Q: What does r2SCAN+D3(BJ)-ATM+SOC give for a N6TaTi5(010) slab [#12] (13.5 Å thick layer)?
A: The E_vac − EF is 3.06 eV.

Task: estimate the r2SCAN result for an OSbYZn(100) slab [#129] (8.1 Å thick layer).
Answer: CBM depth below vacuum 2.48 eV